According to r²SCAN+U and HSE06, NiAlW₂O₈ (#1) (remark: signs depend on the cell's orientation) has a piezoelectric strain coefficient (d31) of 0.4 pC/N, a piezoelectric strain coefficient (d32) of 0.7 pC/N, a piezoelectric strain coefficient (d33) of 0.2 pC/N, a piezoelectric strain coefficient (d34) of -8.7 pC/N, a piezoelectric strain coefficient (d35) of -0.3 pC/N and a piezoelectric strain coefficient (d36) of -0.7 pC/N.
At the r²SCAN+U and HSE06 level, CeSiBO₅ (#144) (remark: signs depend on the cell's orientation) shows a piezoelectric strain coefficient (d11) of 1.5 pC/N, a piezoelectric strain coefficient (d14) of 0.9 pC/N, a piezoelectric strain coefficient (d15) of -0.7 pC/N, a piezoelectric strain coefficient (d22) of -0.2 pC/N, a piezoelectric strain coefficient (d31) of -1.3 pC/N and a piezoelectric strain coefficient (d33) of 1.6 pC/N.